Calculated properties

Pb2ZrRuO6 [P4mm] was studied in MACE-MPA-0 (machine-learned potential), where its volume equals 14.1 Å³/atom.